Within r2SCAN meta-GGA, hexagonal Zr5NiSn3 [P63/mcm] is found to have a reflectance at a wavelength of 450 nm of 46 %, a reflectance at a wavelength of 550 nm of 49 %, a reflectance at a wavelength of 633 nm of 46 % and a reflectance at a wavelength of 650 nm of 46 %.

cubic TaNi4Cu [F-43m] was studied in r2SCAN meta-GGA, where its reflectance at a wavelength of 450 nm equals 54 %, its reflectance at a wavelength of 550 nm equals 55 %, its reflectance at a wavelength of 633 nm equals 65 % and its reflectance at a wavelength of 650 nm equals 66 %.

Within r2SCAN meta-GGA, tetragonal MgZrGa2 [P4/mmm] is found to have a reflectance at a wavelength of 450 nm of 57 %, a reflectance at a wavelength of 550 nm of 54 %, a reflectance at a wavelength of 633 nm of 54 % and a reflectance at a wavelength of 650 nm of 53 %.

monoclinic Y4GeTe2Se [P2/m] was studied in r2SCAN+rVV10, where its reflectance at a wavelength of 450 nm equals 28 %, its reflectance at a wavelength of 550 nm equals 30 %, its reflectance at a wavelength of 633 nm equals 30 % and its reflectance at a wavelength of 650 nm equals 30 %.

hexagonal SrPdZn [P-6m2] was studied in r2SCAN meta-GGA, where its reflectance at a wavelength of 450 nm equals 49 %, its reflectance at a wavelength of 550 nm equals 62 %, its reflectance at a wavelength of 633 nm equals 58 % and its reflectance at a wavelength of 650 nm equals 57 %.

Within r2SCAN meta-GGA, Ca7Al10 [R-3m] is found to have a reflectance at a wavelength of 450 nm of 54 %, a reflectance at a wavelength of 550 nm of 56 %, a reflectance at a wavelength of 633 nm of 56 % and a reflectance at a wavelength of 650 nm of 57 %.

Within r2SCAN meta-GGA, tetragonal Y2NiPtC [P4/mmm] is found to have a reflectance at a wavelength of 450 nm of 48 %, a reflectance at a wavelength of 550 nm of 51 %, a reflectance at a wavelength of 633 nm of 52 % and a reflectance at a wavelength of 650 nm of 51 %.

trigonal Tc2H [P-3m1] was studied in r2SCAN meta-GGA, where its reflectance at a wavelength of 450 nm equals 67 %, its reflectance at a wavelength of 550 nm equals 60 %, its reflectance at a wavelength of 633 nm equals 57 % and its reflectance at a wavelength of 650 nm equals 56 %.

Hf6NbIn5 [Cmmm] was studied in r2SCAN meta-GGA, where its reflectance at a wavelength of 450 nm equals 51 %, its reflectance at a wavelength of 550 nm equals 52 %, its reflectance at a wavelength of 633 nm equals 52 % and its reflectance at a wavelength of 650 nm equals 52 %.

monoclinic PdAl3 [P21/m] was studied in r2SCAN meta-GGA, where its reflectance at a wavelength of 450 nm equals 66 %, its reflectance at a wavelength of 550 nm equals 64 %, its reflectance at a wavelength of 633 nm equals 66 % and its reflectance at a wavelength of 650 nm equals 66 %.

orthorhombic TmNiSn [Pnma] was studied in r2SCAN meta-GGA, where its reflectance at a wavelength of 450 nm equals 43 %, its reflectance at a wavelength of 550 nm equals 44 %, its reflectance at a wavelength of 633 nm equals 50 % and its reflectance at a wavelength of 650 nm equals 51 %.

Within r2SCAN meta-GGA, tetragonal Ti2Ir3In [P4/mmm] is found to have a reflectance at a wavelength of 450 nm of 52 %, a reflectance at a wavelength of 550 nm of 52 %, a reflectance at a wavelength of 633 nm of 54 % and a reflectance at a wavelength of 650 nm of 55 %.

Within r2SCAN meta-GGA, Ti2RuPt5 [Pbam] is found to have a reflectance at a wavelength of 450 nm of 68 %, a reflectance at a wavelength of 550 nm of 62 %, a reflectance at a wavelength of 633 nm of 60 % and a reflectance at a wavelength of 650 nm of 60 %.

Within r2SCAN meta-GGA, tetragonal ZrCuP [P4/nmm] is found to have a reflectance at a wavelength of 450 nm of 46 %, a reflectance at a wavelength of 550 nm of 49 %, a reflectance at a wavelength of 633 nm of 51 % and a reflectance at a wavelength of 650 nm of 51 %.

La4NiZn3 [P4/mmm] was studied in r2SCAN meta-GGA, where its reflectance at a wavelength of 450 nm equals 58 %, its reflectance at a wavelength of 550 nm equals 61 %, its reflectance at a wavelength of 633 nm equals 57 % and its reflectance at a wavelength of 650 nm equals 58 %.

In3Ga7 [C2/m] was studied in r2SCAN meta-GGA, where its reflectance at a wavelength of 450 nm equals 89 %, its reflectance at a wavelength of 550 nm equals 89 %, its reflectance at a wavelength of 633 nm equals 89 % and its reflectance at a wavelength of 650 nm equals 89 %.